Computed values

| formula | symmetry | system | functional | remark | isotropic hf interaction constant a of ⁶⁹Ga [MHz] | anisotropic part (A∥ − a_iso)/2 of the ⁶⁹Ga hyperfine interaction [MHz] |
|---|---|---|---|---|---|---|
| zinc-blende GaAs | F-43m | As on Ga's site next to O on As's site, charge 0, spin 1/2, about C3v symmetry, nucleus: Ga with 4 As at 2.45 to 2.46 Å, 11.96 Å from the atom with the most spin, mean of 3 alike | PBEsol on HSE06 geometries | this charge is never the stable one; the cell is far too small for this state; rough, as it's sensitive to the k-mesh; the isotropic part lacks core polarization | 62.9 | 0.53 |
| wurtzite GaN | - | calcium substitutional on gallium (Ca_Ga), charge +1, spin 1, about Cs symmetry, nucleus: Ga with 4 N at 1.92 to 1.96 Å, 1.96 Å from the atom with the most spin, mean of 4 alike | r²SCAN on HSE06 geometries | the isotropic part lacks core polarization; in a test radical the isotropic part was over 25% off the all-electron value | -45.0 | 1.24 |
| m-ZrO2 | - | gallium-germanium pair (Ga_Zr–Ge_Zr), charge 0, spin 1/2, about C1 symmetry, nucleus: Ga with 4 O at 1.89 to 1.94 Å, part of the defect, 2.46 Å from the atom with the most spin | r²SCAN on HSE06 geometries | a lower, rearranged state exists; the isotropic part lacks core polarization; in a test radical the isotropic part was over 25% off the all-electron value | -64.3 | -1.50 |
| beta-Ga2O3 | C2/m, No. 12 | beryllium substitutional on gallium (Be_Ga), charge 0, spin 1/2, on the Ga site with 4 O at a mean 1.84 Å, about Cs symmetry, nucleus: Ga with 4 O at 1.82 to 1.86 Å, 3.24 Å from the atom with the most spin | HSE06 | the isotropic part lacks core polarization | -2.22 | 0.48 |
| α-Al2O3 | R-3c, No. 167 | gallium-silicon pair (Ga_Al–Si_Al), charge 0, spin 1/2, about C3 symmetry, nucleus: Ga with 3 O at 1.96 Å, part of the defect and with the most spin | r²SCAN on HSE06 geometries | this charge is never the stable one; the isotropic part lacks core polarization; in a test radical the isotropic part was over 25% off the all-electron value | 8888 | 6.62 |
| zinc-blende GaP | F-43m, No. 216 | vacancy-hydrogen pair (V_P–H_i), charge -1, spin 1/2, about Cs symmetry, nucleus: Ga with 4 P at 2.35 to 2.37 Å, 3.97 Å from the atom with the most spin | HSE06 | the isotropic part lacks core polarization | 139 | 7.02 |
| InGaZnO4 (indium gallium zinc oxide) | P2/m, No. 10 | tungsten-zinc pair (W_In–Zn_Ga), Ga and Zn ordered in rows, charge 0, spin 1, on the In site with 6 O at a mean 2.19 Å, about Cs symmetry, nucleus: Ga with 5 O at 1.86 to 2.16 Å, 3.6 Å from the atom with the most spin | DD-PBE0 on HSE06 geometries | sensitive to the k-mesh; rough, as it's sensitive to the k-mesh; the isotropic part lacks core polarization | 12.3 | 0.64 |